Within r2SCAN, TlPdS₂O₈ (P1̄) is found to have an average Bader volume per Tl atom of 30.2 Å3, an average Bader volume per Pd atom of 12.4 Å3, an average Bader volume per S atom of 3.6 Å3 and an average Bader volume per O atom of 14.6 Å3.

Within r2SCAN, GaAgLa₃ (Cmcm) is found to have an average Bader volume per La atom of 28.8 Å3, an average Bader volume per Ag atom of 30.2 Å3 and an average Bader volume per Ga atom of 32.0 Å3.